Simulation summary

rev-vdW-DF2 predicts that BH2OC(CH3)(CHC(CH3)(O)) adsorbed on the Ru (0001) facet (remark: this method missed its lab check) has an adsorption energy (negative if bound) of -2.72 eV and a formation energy (against BH3(g), H2O(g), CH4(g) and H2(g)) of 0.83 eV.

ωB97M-V//r²SCAN+rVV10 gives acetic acid adsorbed on Si(100)-(2×1), with one NH2 and one H on each dimer, and every NH2 on the same side of the row (coverage 0.85 × 10¹⁴ cm⁻², molecular state) (remark: not checked against measurements; at best metastable, as a reacted form is lower in r2SCAN+rVV10) an adsorption energy (negative if bound) of -0.71 eV.

RPBE//rev-vdW-DF2 predicts that Ni(tmeda)Cl2 adsorbed on Al/Ni-terminated NiAl(110) (tmeda: tetramethylethylenediamine) (remark: the same calculation in rev-vdW-DF2 missed its lab check; may be bound too weakly, as this method favours another spin) has an adsorption energy (negative if bound) of -0.08 eV and a formation energy (against Ni(s), CH4(g), NH3(g), HCl(g) and H2(g)) of 6.76 eV.

vdW-DF2 gives MoF6 on clean CoSi2(111) with a Si-Co-Si trilayer termination (coverage 0.91 × 10¹⁴ cm⁻², molecular state) (remark: not checked against measurements; partly dissociated, with a bond stretched by over 18%; distant slab atoms move, so it may depend on the cell's size; at best metastable, as a reacted form is lower in r2SCAN+rVV10) an adsorption energy (negative if bound) of -2.03 eV.

optB88-vdW//rev-vdW-DF2 gives HN(CH3)2* on Si-terminated HfSi(210) (cell axes b < c < a) (remark: the same calculation in rev-vdW-DF2 missed its lab check) an adsorption energy (negative if bound) of -1.59 eV and a formation energy (against CH4(g), NH3(g) and H2(g)) of 0.28 eV.

r²SCAN+rVV10//rev-vdW-DF2 gives atomic fluorine adsorbed on iridium (211) with fluorine preadsorbed at 14.6 atoms/nm² (slab cell with a surface area of 1.09 nm²) (remark: the same calculation in rev-vdW-DF2 missed its lab check on clean surfaces; the layer rearranges into a higher form than its reference, and a lower one may exist; the layer has a lower arrangement that the search missed) an adsorption energy (negative if bound) of -2.84 eV and a change in adsorption energy from the clean surface (positive if weaker) of 1.35 eV.

optB88-vdW//rev-vdW-DF2 predicts that CO adsorbed on the Mo/N-terminated (001) surface of β-Mo2N (remark: the same calculation in rev-vdW-DF2 missed its lab check) has an adsorption energy (negative if bound) of -1.93 eV and a formation energy (against CH4(g), H2O(g) and H2(g)) of 0.70 eV.

RPA@PBEsol//r²SCAN+rVV10 predicts that SiMe3(NMe2) adsorbed on α-cristobalite SiO2(101) with 4.9 F per nm² (coverage 0.61 × 10¹⁴ cm⁻², molecular state) (remark: not checked against measurements) has an adsorption energy (negative if bound) of -0.32 eV.

ωB97M-V//r²SCAN+rVV10 predicts that the AlCl3/MgO(100) adsorption system with a bare substrate (coverage 0.71 × 10¹⁴ cm⁻², molecular state) (remark: not checked against measurements; counts from the monomer, though the vapour can be largely dimers) has an adsorption energy (negative if bound) of -2.92 eV.

rev-vdW-DF2//r²SCAN+rVV10 predicts that HCOOH adsorbed on the clean, buckled-dimer Ge(100)-p(2×2) surface (coverage 0.78 × 10¹⁴ cm⁻², molecular state) (remark: the same calculation in r2SCAN+rVV10 missed its lab check) has an adsorption energy (negative if bound) of -0.65 eV.

HSE06-D3//r²SCAN+rVV10 predicts that InCl3 adsorbed on hydroxylated monoclinic ZrO2(-111), with 4.5 bridging OH per nm² (coverage 0.75 per nm², intact) (remark: not checked against measurements; counts from the monomer, though the vapour can be largely dimers; a bond of the surface opens) has an adsorption energy (negative if bound) of -3.34 eV.

RPBE-D3//r²SCAN+rVV10 gives SiCl4 adsorbed on hydroxylated hexagonal La2O3(0001) with 10.0 OH per nm² (coverage 0.83 × 10¹⁴ cm⁻², molecular state) (remark: not checked against measurements; one of several forms of this termination; the surface is metastable, as it has a lower form; at best metastable, as a reacted form is lower in r2SCAN+rVV10; a bond of the surface opens) an adsorption energy (negative if bound) of -2.10 eV.

ωB97M-V//r²SCAN+rVV10 predicts that a freestanding WSe2 monolayer with adsorbed SiH4 (coverage 0.66 × 10¹⁴ cm⁻², molecular state) (remark: not checked against measurements) has an adsorption energy (negative if bound) of -0.23 eV.

optB88-vdW//rev-vdW-DF2 predicts that AlH2Br on Mo(110) (remark: the same calculation in rev-vdW-DF2 missed its lab check; some starts fell apart, so it may be short-lived) has an adsorption energy (negative if bound) of -3.05 eV and a formation energy (against Al(s), HBr(g) and H2(g)) of -3.42 eV.

r²SCAN+rVV10//rev-vdW-DF2 gives CH2NH* on Si-terminated TiSi(210) (cell axes b < c < a) (remark: the same calculation in rev-vdW-DF2 missed its lab check) an adsorption energy (negative if bound) of -1.76 eV and a formation energy (against CH4(g), NH3(g) and H2(g)) of 0.92 eV.

r²SCAN+rVV10 gives isobutane adsorbed on bare Cu(111) (coverage 1.14 per nm², intact) (remark: this method missed its lab check) an adsorption energy (negative if bound) of -0.50 eV.

RPBE//rev-vdW-DF2 predicts that TiCpCl3 adsorbed on N/Ti-terminated TiN(100) (remark: the same calculation in rev-vdW-DF2 missed its lab check) has an adsorption energy (negative if bound) of -0.79 eV and a formation energy (against Ti(s), CH4(g), HCl(g) and H2(g)) of 1.30 eV.

optB88-vdW//rev-vdW-DF2 gives CH3NH2 on (131)-oriented C54 TiSi2 with a mixed Si/Ti terminating layer (crystal axes chosen so that a < b < c) (remark: the same calculation in rev-vdW-DF2 missed its lab check) an adsorption energy (negative if bound) of -1.66 eV and a formation energy (against CH4(g), NH3(g) and H2(g)) of -0.63 eV.

rev-vdW-DF2 gives HCN adsorbed on Rh(111) precovered with 2.0 CN per nm² (1.01 nm² cell) (remark: this method missed its lab check on clean surfaces) an adsorption energy (negative if bound) of -1.47 eV and a change in adsorption energy from the clean surface (positive if weaker) of 0.07 eV.

r²SCAN+rVV10 gives Ti(OiPr)4 adsorbed on fluorinated wurtzite ZnO(10-10), with 11.9 F per nm² (coverage 0.50 per nm², intact) (remark: not checked against measurements; the surface is metastable, as it has a lower form; a bond of the surface opens) an adsorption energy (negative if bound) of -2.42 eV.

HSE06-D3//r²SCAN+rVV10 predicts that HI(ads) on a-HfO2, OH site density 6.7 /nm² (coverage 0.84 × 10¹⁴ cm⁻², molecular state) (remark: not checked against measurements; one small patch, and a learned potential made the glass; at best metastable, as a reacted form is lower in r2SCAN+rVV10) has an adsorption energy (negative if bound) of -0.67 eV.

ωB97M-V//r²SCAN+rVV10 predicts that ClF3 adsorbed on fluorinated rutile TiO2(110) with 5.2 terminal and 5.2 bridging F per nm² (coverage 0.87 × 10¹⁴ cm⁻², molecular state) (remark: not checked against measurements; depends on the slab's thickness; the surface is metastable, as it has a lower form) has an adsorption energy (negative if bound) of -0.29 eV.

r²SCAN+rVV10 predicts that H2S/θ-TaN(0001) with a full monolayer of NH on the next-layer N positions (coverage 1.12 × 10¹⁴ cm⁻², molecular state) (remark: not checked against measurements; an idealized termination) has an adsorption energy (negative if bound) of -0.26 eV.

vdW-DF2 gives trimethyl(pyrrolidino)silane adsorbed on Co(0001), with a full layer of H in fcc hollows (coverage 1.19 per nm², intact) (remark: not checked against measurements) an adsorption energy (negative if bound) of -0.65 eV.

rev-vdW-DF2 gives the O2 adsorbate on a Ni/Si-terminated NiSi(010) slab (bulk axes b < a < c) (remark: this method missed its lab check; some starts fell apart, so it may be short-lived) an adsorption energy (negative if bound) of -3.28 eV and a formation energy (against H2O(g) and H2(g)) of 1.57 eV.

optB88-vdW//rev-vdW-DF2 gives H2 adsorbed on Hf/N-terminated HfN(100) (remark: the same calculation in rev-vdW-DF2 missed its lab check; the program warned about an electronic state) an adsorption energy (negative if bound) of -0.16 eV.

RPBE-D3//r²SCAN+rVV10 predicts that F2 adsorbed on an amorphous Al2O3 surface carrying 7.2 F per nm² (coverage 0.90 × 10¹⁴ cm⁻², molecular state) (remark: not checked against measurements; one small patch, and a learned potential made the glass; the surface is metastable, as it has a lower form; at best metastable, as a reacted form is lower in r2SCAN+rVV10) has an adsorption energy (negative if bound) of -0.19 eV.

RPBE-D3//r²SCAN+rVV10 predicts that W(NtBu)2(NMe2)2 adsorbed on hydroxylated bixbyite Y2O3(111), with 3.1 bridging OH per nm² (coverage 0.52 × 10¹⁴ cm⁻², molecular state) (remark: not checked against measurements; a bond of the surface opens) has an adsorption energy (negative if bound) of -1.51 eV.

r²SCAN+rVV10//rev-vdW-DF2 predicts that CH3CHCH2 adsorbed on tetragonal MoSi2(110) with mixed Mo/Si termination (remark: the same calculation in rev-vdW-DF2 missed its lab check) has an adsorption energy (negative if bound) of -1.41 eV and a formation energy (against CH4(g) and H2(g)) of 1.76 eV.

rev-vdW-DF2 predicts that AlH2F on Al-terminated RuAl(100) (remark: this method missed its lab check) has an adsorption energy (negative if bound) of -2.37 eV and a formation energy (against Al(s), HF(g) and H2(g)) of -2.81 eV.

rev-vdW-DF2 predicts that BHBr2 adsorbed on W(110) (remark: this method missed its lab check; some starts fell apart, so it may be short-lived) has an adsorption energy (negative if bound) of -2.82 eV and a formation energy (against HBr(g), BH3(g) and H2(g)) of -4.38 eV.

ωB97M-V//r²SCAN+rVV10 predicts that XeF2 adsorbed on the hydrogen-terminated Si0.5Ge0.5(100) surface with a (2×1) dimer reconstruction and a single H on each dimer atom (coverage 0.82 × 10¹⁴ cm⁻², molecular state) (remark: not checked against measurements; one random arrangement of the alloy; at best metastable, as a reacted form is lower in r2SCAN+rVV10) has an adsorption energy (negative if bound) of -0.36 eV.